With PBEsol, we obtain for HfIrCoAl (110) [#216] (slab thickness = 6.5 Å) a work function of 4.51 eV.
With r2SCAN+rVV10, we obtain for Ti5NiGa4 (110) [#123] (slab thickness = 3.9 Å) a work function of 3.95 eV.
With PBEsol, we obtain for the (10-10) surface of W3Mo3Al2 [R32] (6.0 Å film) a work function of 4.42 eV.
With PBEsol, we obtain for a (010) film of Ag2Cu2TeO6 (about 9 Å thick (on the ordered crystal's own axes), with Cr for the outermost Cu) a work function of 4.32 eV.
Calculations on the (001) surface of ScTi3 [Cmcm] (9.3 Å film) with TM yield a work function of 4.12 eV.
Calculations on Hf2AlB6 (10-10) [#191] (slab thickness = 4.6 Å) with PBEsol yield a work function of 4.33 eV.
Calculations on the (010) surface of ZrMnP [Pnma] (5.4 Å film) with r2SCAN (remark: doubtful) yield a work function of 3.98 eV.
Calculations on TiCoP (001) [#62] (slab thickness = 10.2 Å) with PBEsol yield a work function of 3.80 eV.
Calculations on a sheet of Sn2Se3Te [Pm] (1 layer) with rVV10 (remark: doubtful) yield a work function of 5.58 eV.
Calculations on a (0001)-oriented slab of Pt3Ag2 (thickness: approx. 12 Å) with r2SCAN yield a work function of 5.91 eV.
Calculations on the (11-20) surface of NaGaSi [P63/mmc] (6.1 Å film) with r2SCAN+D3(BJ) (remark: doubtful) yield a work function of 4.16 eV.
With r2SCAN+rVV10, we obtain for Ti4Fe2As3 (010) [#38] (slab thickness = 22.1 Å) (remark: doubtful) a work function of 3.90 eV.
Calculations on MnCoSn4 (100) [#97] (slab thickness = 6.4 Å) with PBEsol yield a work function of 4.09 eV.
Calculations on the (001) surface of Y2Ta2C3 [C2/m] (10.9 Å film) with r2SCAN yield a work function of 3.92 eV.
Calculations on Mo8Cr (110) [#139] (slab thickness = 13.1 Å) with r2SCAN yield a work function of 4.65 eV.
Calculations on BaPd2Au (11-20) [#166] (slab thickness = 11.6 Å) with HISS yield a work function of 3.46 eV.
Calculations on Y4CuIn (010) [#11] (slab thickness = 13.9 Å) with r2SCAN yield a work function of 2.68 eV.
With SOGGA, we obtain for Hf2CSb (11-20) [#166] (slab thickness = 8.5 Å) a work function of 4.06 eV.
Calculations on Hf2NbMoC4 (11-20) [#160] (slab thickness = 4.8 Å) with r2SCAN yield a work function of 3.82 eV.
With WC, we obtain for Zr2WGe2 (100) [#127] (slab thickness = 10.2 Å) a work function of 3.71 eV.
With BEEF-vdW, we obtain for ordered Zr0.8Ti0.2In (110) [#123] (slab thickness = 4.4 Å) a work function of 4.04 eV.
Calculations on Hf2Ni2Sn (100) [#136] (slab thickness = 10.5 Å) with PBEsol yield a work function of 3.87 eV.
Calculations on ordered Hf0.5Ti0.5N (10-10) [#164] (slab thickness = 3.6 Å) with LDA yield a work function of 3.09 eV.
With PBEsol, we obtain for a (010)-oriented slab of CuGeSiP3 (thickness: approx. 8 Å, indexing: ordered cell, substitution: As for outermost P) a work function of 5.03 eV.
Calculations on Ru2IrSi3 (101) [#123] (slab thickness = 5.6 Å) with PBEsol yield a work function of 4.51 eV.
With PBEsol, we obtain for a neutral Se-on-Sb antisite defect (next to 1 Se and 5 Te) in a sheet of BiSbTe2Se (simulation box of 20 atoms) (remark: doubtful) a work function of 5.08 eV.
With r2SCAN+rVV10, we obtain for a sheet of TiSTe [R-3m] (3 layers) (remark: doubtful) a work function of 4.78 eV.
With HSE03, we obtain for the (11-20) surface of YPd2Sb [P63/mmc] (11.3 Å film) a work function of 4.06 eV.
With MS-B86bl, we obtain for Ba2AgCu (010) [#11] (slab thickness = 9.3 Å) a work function of 2.27 eV.
With HISS, we obtain for a sheet of Ti2ZrMoTe8 [P2/m] (2 layers) (remark: not the ground state; doubtful: this k-mesh is coarse for a metal) a work function of 5.23 eV.
With N12, we obtain for the (100) surface of YZrBi [P4/nmm] (8.6 Å film) a work function of 3.34 eV.
Calculations on HfMoN2 (11-20) [#187] (slab thickness = 5.9 Å) with PBEsol yield a work function of 3.98 eV.